I41/amd Mo2N(101) on R-3m Ba2NF(10-14) / r2SCAN+rVV10 / shortest distance across: 1.84 Å / interface dipole: 2.72 eV
GaN/In$_{0.125}$Al$_{0.6875}$Ga$_{0.1875}$N heterostructure, coherently strained to (10$\bar{1}$0)-oriented GaN / HSE06 + spin-orbit coupling / electron barrier from the first layer into the second: 0.274 eV / computed first layer's gap: 3.22 eV
cubic CsH(110) covered by orthorhombic La$_3$TaO$_7$(001) / r2SCAN+rVV10 / work of separation: 0.825 J/m² / shortest distance across: 1.89 Å / interface dipole: 1.13 eV
sillenite Bi$_{12}$GeO$_{20}$(110) covered by orthorhombic YSi(010) / r2SCAN+rVV10 / shortest distance across: 2.12 Å / interface dipole: -0.778 eV
cubic CaTe(100) covered by X$_1$-La$_2$SiO$_5$(010) / r2SCAN+rVV10 / work of separation: 0.625 J/m² / shortest distance across: 2.19 Å / interface dipole: -0.461 eV
PbFCl-type BaHBr(001) covered by hexagonal Zr(10$\bar{1}$0) / r2SCAN+rVV10 / shortest distance across: 2.75 Å / interface dipole: 0.683 eV
solid solution of ruthenium in aluminum at a temperature of 400 K / r²SCAN / segregation energy at the deepest site: -0.571 eV / volume added per dissolved atom: -7.59 Å³
Sr2PdSn6 in P-3m1 / r²SCAN / net magnetic moment: 0.0 μB/atom
IrMg/a-HfO$_2$ interface / r²SCAN (remark: a learned potential made the glass) / work function of the parted electrode: 3.42 eV / unrelaxed work of separation: 2.79 J/m²
tetragonal LaOF(001) covered by cubic PbSe(100) / r2SCAN+rVV10 / work of separation: 0.532 J/m² / shortest distance across: 2.39 Å / interface dipole: -0.585 eV
fcc Ni(111)/hexagonal Al$_5$C$_3$N(0001) interface / r2SCAN+rVV10 with HSE06 band edges (remark: this method failed a lab check: a barrier's change between two metals on one substrate) / electron barrier: 0.681 eV / hole barrier: 1.62 eV
hexagonal CdSe(10$\bar{1}$0) covered by cubic PbS(111) / r2SCAN+rVV10 / work of separation: 0.565 J/m² / shortest distance across: 2.61 Å / interface dipole: -1.14 eV